Computed values

Task: estimate the LAK on r2SCAN geometries result for an O atom (bonded to 2 In and 2 Zn; 3.65 Å from the defect) at an O vacancy with one H 3.8 Å away (charge -1; as H on metal; the missing O was bonded to 1 Ga and 2 Zn; the metals nearest to the vacant site are In at 1.6 Å, In at 1.8 Å, Zn at 1.9 Å, Zn at 3.5 Å and In at 3.6 Å) in amorphous oxide with a metal composition of In:Ga:Zn = 5:1:3 (remark: such values missed their lab check; a learned potential made the glass; it may ionize in a larger cell; metals trap two of the electrons, and in HSE06 such forms are almost never as stable as charge +1).
Answer: ¹⁷O quadrupole coupling C_Q (eQV_zz/h) 0.73 MHz